Relaxed structures from a DFT study of these cases:
- bulk wurtzite Al0.75Y0.25N; ordered alloy with zigzag chains of the rarer cation, stress-free
- bulk rock-salt TaC; stress-free
- a shorted capacitor of wurtzite Al0.75Y0.25N (0001) between C-ended TaC(111) electrodes; 8 cation planes thick, ordered alloy with zigzag chains of the rarer cation, rock-salt TaC strained to fit the film, abrupt single-domain model

They can include metastable forms, forms that only their symmetry keeps from distorting, and reference structures, such as a clean host or a free molecule. Many lattices were held, and may come from another functional. Learned potentials proposed many of the starting structures, and made any amorphous part.

A periodic stack of film and electrode (24 Al, 16 C, 32 N, 12 Ta and 8 Y atoms), relaxed in r2SCAN+rVV10 with its third lattice vector free:
92
Lattice="6.4984 0 0 -3.4412 5.7344 0 -0.1647 1.9207 29.4994" pbc="T T T"
Al 1.496 2.954 0.021
Al -0.162 5.69 0.021
Al -1.718 2.88 0.086
N 1.512 3.094 1.855
N -0.012 5.637 1.856
N 4.783 2.884 1.956
N 3.001 5.714 2.096
Al 4.882 0.947 2.52
Al -0.091 3.861 2.53
Al 3.119 3.883 2.52
Y 1.74 1.06 2.674
N 4.6 1.061 4.383
N 3.086 3.582 4.382
N -0.144 3.829 4.468
N 1.638 0.998 4.944
Al 4.71 2.842 5.041
Al 1.497 2.884 5.157
Y 2.831 5.614 5.23
Al -0.204 5.721 5.157
N 4.795 2.895 7.012
N 1.563 3.179 6.986
N 0.084 5.643 6.987
N 3 5.717 7.503
Al -0.065 3.878 7.647
Al 4.868 1.011 7.744
Y 1.8 1.097 7.718
Al 3.167 3.846 7.745
N 4.602 1.099 9.571
N 3.119 3.571 9.572
N -0.136 3.836 9.591
N 1.675 1.023 10.018
Al 4.736 2.86 10.232
Al 1.507 2.886 10.298
Y 2.884 5.649 10.3
Al -0.202 5.732 10.297
N 1.542 3.165 12.128
N 0.061 5.631 12.127
N 4.797 2.896 12.169
N 3.006 5.721 12.613
Al -0.076 3.871 12.807
Al 4.858 1.001 12.86
Y 1.813 1.105 12.894
Al 3.155 3.842 12.86
N 4.56 1.087 14.687
N 3.09 3.537 14.687
N -0.157 3.82 14.755
N 1.669 1.017 15.194
Y 2.863 5.635 15.343
Al 4.695 2.834 15.393
Al 1.49 2.883 15.463
Al -0.209 5.715 15.461
N 1.508 3.138 17.302
N 0.027 5.608 17.299
N 4.744 2.861 17.35
N 2.935 5.675 17.558
Al -0.117 3.844 17.942
Y -1.747 6.763 17.925
Al 3.095 3.875 18.033
Al 1.422 6.664 18.03
C -0.206 3.802 20.022
C 3.044 3.777 20.066
C 1.307 6.673 20.063
C -1.929 6.662 20.231
Ta -0.106 1.907 21.04
Ta -1.784 4.746 21.046
Ta 1.456 4.763 21.011
Ta 3.166 1.899 21.055
C 4.681 2.846 22.463
C 1.414 2.862 22.462
C -0.293 5.697 22.46
C 2.924 5.71 22.462
Ta -0.221 3.76 23.702
Ta 3.004 3.779 23.697
Ta 1.246 6.622 23.696
Ta -2.016 6.652 23.726
C 3.078 1.905 24.949
C -0.175 1.888 24.974
C 1.369 4.739 24.961
C -1.888 4.763 24.952
Ta -0.387 5.741 26.144
Ta 1.54 2.867 26.199
Ta 4.77 2.851 26.163
Ta 2.868 5.758 26.193
C 1.33 6.659 27.406
C 2.826 3.794 27.545
C -0.408 3.88 27.502
C -1.892 6.639 27.463
N 1.051 6.581 28.808
Y -0.13 1.941 28.937
N -0.265 4.126 28.908
N -1.724 6.528 28.911
N 2.992 3.83 29.01
